Formula & System & Theory & Remark & Smallest-magnitude principal value of the ²⁷Al hyperfine tensor [MHz] & Aluminum-27 A-tensor principal value ranked second by magnitude [MHz] & Aluminum-27 A-tensor principal value with the largest magnitude [MHz] \\
\hline
AlN & Ga_Al-Li_Al, charge +1, spin 3/2, about Cs symmetry, nucleus: Al with 4 N at 1.87 to 1.89 Å, 1.89 Å from the atom with the most spin, mean of 2 alike & HSE & the isotropic part lacks core polarization & -7.98 & -9.08 & -9.24 \\